Computed values

orthorhombic In2Ga2SeTe3 in No. 42 | r2SCAN | longest In–X distance (X = first-shell neighbor) 2.837 Å
ZnAl2Se4 in I-4, -3% uniaxial strain along [001], other dimensions held | r2SCAN | lowest optical phonon frequency at Γ (imaginary shown as negative) 86.43 cm^-1
W2ZrTiN4 in Pmm2 | LDA (remark: doubtful: it includes the strain energy of another functional's geometry) | heat of formation -1.23 eV/atom
trigonal Cd2ZnS2Se in No. 156 | PBE+D3(BJ) | V/N 24.1 Å^3/atom
orthorhombic BaSrZrTiO6 in No. 25, under biaxial strain of +1.5% in the (001) plane | r2SCAN | out-of-plane strain ε_⊥ for the (001) orientation -1.158 %
trigonal GaIn2N3 in No. 156 | PBE | V/N 14.7 Å^3/atom
trigonal Al2ScN3 in No. 156, +4.5% uniaxial strain parallel to [1-100] | PBEsol | strain energy 15.54 meV atom⁻¹ | uniaxial stress (tension positive) 9.442 GPa
tetragonal SrCaTi2O6 in No. 123, cell parameters taken from BaCaTi2O6 | r2SCAN | average nearest-neighbor distance 2.125 Å | mean distance between the strontium site and the 12 closest atoms 2.787 Å